First-principles data

We ran r2SCAN on V2ZnGaN (#156) and found that its maximum magnetic moment on an individual atom is 0.82 μB, its magnetization is 0.00 T, its magnitude of the spin polarisation P at the Fermi energy is 0.0 % and its energy advantage of parallel spin alignment over the best alternative arrangement is -21 meV per magnetic atom.
When the dilithium peroxide(100) surface (#225) is calculated with PBE, the surface energy σ is 0.3 J/m².
We ran r2SCAN on RhSn (#62) and found that its ΔE_f is -0.5 eV atom⁻¹.
We ran RPBE on the PrMgSn(210) surface (#62) and found that its N adsorption energy (RPBE) is -0.49 eV.
When the CsAcTe2(111) surface (#225) is calculated with r2SCAN+rVV10 (remark: perhaps lowered by a distortion), the surface energy σ is 0.4 J/m².
We ran r2SCAN on the (001) surface of LiPa9 (C2/m) and found that its workfunction is 3.0 eV.
When CsPt2 (#191) is calculated with PBEsol (remark: the magnetic order is undecided), the maximum magnetic moment on an individual atom is 0.34 μB, the magnetization is 0.00 T, the magnitude of the spin polarisation P at the Fermi energy is 0.0 % and the energy advantage of parallel spin alignment over the best alternative arrangement is -1 meV per magnetic atom.
We ran r2SCAN+D4 on hafnium nitride iodide (#166) and found that its net magnetization is 0.0 μB per atom.
We ran r2SCAN on the Tc2P3(100) surface (#12) and found that its dissociation barrier of adsorbed H2 (r2SCAN) is 0.46 eV, its DFT-r2SCAN reaction barrier for H2 dissociation starting from the free molecule and clean surface is 0.23 eV, its H2 dissociated-state energy with the fragments next to each other (r2SCAN meta-GGA) is -0.80 eV, its r2SCAN transition-state energy for H2 dissociation is 0.23 eV and its adsorption energy of intact H2 (r²SCAN) is -0.24 eV.
When the (111) surface of NaCaPtSn (F-43m) is calculated with r2SCAN, the surface energy σ is 0.5 J/m².
We ran VASP (PBEsol with hybrid band edges) on SnO, doped with 10^17 cm⁻³ Na, grown at 400 °C with anion share 1 (remark: in holes, at the solubility limit) and found that its log10 of the doping limit per cubic centimeter is 18.15.
When the Pt3Rh layer on the (111) face of rhodium held at 250 °C and 3000 Pa is calculated with RPBE (remark: counted from water less hydrogen), the ΔE(O*) is 1.48 eV.
When GaSb with Cd impurities at 10^19.81 cm⁻³, grown at 700 °C under conditions corresponding to 0.75 on a scale from anion-poor (0) to anion-rich (1) is calculated with VASP (PBEsol with hybrid band edges), the log₁₀ of the free-hole density n_h in cm⁻³ is 19.81, the acceptor ionization energy is 0.0118 eV and the supersaturation Δμ is -0.0672 eV.
When K6CuAsO2 (#12) is calculated with r2SCAN, the electronic part of the relative permittivity at the r²SCAN level is 4.52.
When V_O3 (threefold site) adjacent to Sr in ZrO2 with Δμ(O) = −4.5 eV is calculated with VASP (PBEsol, Makov-Payne) (remark: Fermi level 2 eV below the conduction edge), the energy of formation is 2.12 eV.
When the tungsten Σ3(112) CSL boundary decorated with two atoms of carbon is calculated with PBE, the grain boundary energy per unit area is -1.60 J/m², the E_seg of the least bound solute is -1.91 eV and the GB excess volume is 0.466 Å.
When Hf3PbB (Pm-3m) is calculated with r2SCAN+rVV10, the net magnetization is 0.0 μB per atom.
When CaLa2Pt2 (#59) is calculated with r2SCAN+rVV10, the ΔE_f is -1.0 eV atom⁻¹.
We ran r2SCAN on KIr2Sb2 (I4/mmm) and found that its net magnetization is 0.0 μB per atom.
When the (211) surface of PaRu (Pm-3m) is calculated with PBE, the workfunction is 3.4 eV.
We ran r2SCAN+rVV10 on the YbScAu2(111) surface (#225) and found that its surface energy σ is 1.4 J/m².
We ran PBEsol on the silver contact on hydrogen-passivated InP(110) and found that its midgap state density (log10) is 13.97 per eV and cm² and its interfacial separation energy is 0.713 J/m².
When Ga3InPAs3 grown anion-first on GaAs that is strained by +0% is calculated with PBEsol, the magnitude of the barrier strain is 0.911 %.
When RuOsIr2 (#160) is calculated with r2SCAN, the ρ_calc is 20.04 g/cm^3, the ΔE vs. competing phases is 14 meV/atom, the cohesive energy of the solid is 7.19 eV atom⁻¹ and the N(E_F) is 0.76 per eV per atom.
We ran HSE06 on rhombohedral lead scandium tantalum oxide and found that its theoretical E_g (direct) is 4.13 eV, its ρ_calc is 8.95 g/cm^3 and its ΔE vs. competing phases is 24 meV/atom.
We ran r2SCAN+rVV10 on the (211) surface of Ca3AuN (Pm-3m) and found that its workfunction is 2.6 eV.
We ran r2SCAN+rVV10 on PtTe (R-3m) and found that its ρ_calc is 11.69 g/cm^3, its cohesive energy of the solid is 4.68 eV atom⁻¹ and its N(E_F) is 0.443 per eV per atom.
We ran r2SCAN+rVV10 on Be9Te6Se2Br2 (#35) and found that its ρ_calc is 4.72 g/cm^3, its ΔE vs. competing phases is 38 meV/atom and its cohesive energy of the solid is 3.70 eV atom⁻¹.
We ran r2SCAN+rVV10 on CsMgBr3 (P63/mmc) and found that its ΔE_f is -1.9 eV atom⁻¹.
We ran vdW-DF3-opt2 on MgGa2Te4 (#166) and found that its ρ_calc is 5.16 g/cm^3, its ΔE vs. competing phases is 24 meV/atom and its N(E_F) is 0.04 per eV per atom.
When the SmNiGe(001) surface (#129) (spin polarization neglected) is calculated with r2SCAN, the surface energy σ is 0.6 J/m².
We ran r2SCAN-D4 on MOF-74(Mg) with Mg occupying 1 out of 6 metal positions and N on the aromatic rings and found that its E_b(PH3) is 61.2 kJ/mol, its mass density (ρ) is 0.951 g/cm^3, its largest included sphere diameter is 11.4 Å and its pore limiting diameter is 11 Å.